r2SCAN predicts that an O atom (bonded to 1 In, 1 Ga and 1 Zn; 2.69 Å from the defect) at an O vacancy holding one H (charge -1; as H on metal; the missing O was bonded to 1 In, 1 Ga and 2 Zn; nearest metals Ga at 1.9 Å, Zn at 2.1 Å, In at 2.3 Å, Ga at 2.4 Å and Zn at 2.5 Å) in a-InGaZnO4 model prepared by cooling at 270 K/ps (remark: such values missed their lab check; a learned potential made the glass; metals trap two of the electrons, and in HSE06 such forms are almost never as stable as charge +1) has an oxygen-17 quadrupolar coupling C_Q of 5.22 MHz and an asymmetry η_Q of the quadrupole coupling tensor of 0.87.